Within DFT-HSE06, an N vacancy near the SiO₂/Si₃N₄ interface (distance to interface 2 = 3.6 Å, in a-Si₃N₄, Si coordination number 3) (remark: one site in one model; not converged with the cell's size; this method missed its lab check; includes rebonding) is found to have a vertical level above valence band of amorphous Si3N4 (charge +1 to 0) of 3.33 eV, a relaxation energy after the vertical transition (charge +1 to 0) of 1.71 eV, a vertical level above valence band of amorphous Si3N4 (charge 0 to +1) of 0.39 eV, a relaxation energy after the vertical transition (charge 0 to +1) of 1.23 eV and a mass-weighted displacement ΔQ between the charge states (+1/0) of 5.2 amu^½ Å.